Simulation summary

| compound | space group | case | method | calculated band gap [eV] | lab value |
|---|---|---|---|---|---|
| MoIrCo5Al | Amm2, no. 38 | - | AM05 | 0.00 | - |
| AgCu2Sb4 | R-3m | - | r2SCAN+SOC | 0.00 | - |
| Ce2Se2BrCl | P-4m2, no. 115 | +2% strain applied along the [001] axis | DFT (LDA) | 0.00 | - |
| Lu6IrTeSe | P-62c, no. 190 | - | DFT (PBEsol) | 0.00 | - |
| Y2BiO2 | I4/mmm, no. 139 | at a pressure of 5 GPa | DFT (r2SCAN) | 0.00 | Y2BiO2 (I4/mmm) at ambient pressure: band gap = 0 eV (a metal, no gap) |
| C2As2F12N2Te4 | P21/c | - | HISS | 2.14 | - |
| RuCo3Ni | Imm2, no. 44 | - | DFT (PBEsol) | 0.00 | - |
| Ba3SSe2 | P-3m1 | -1% biaxial strain in the (11-20) plane | GW (G0W0 from r2SCAN) | 3.38 | - |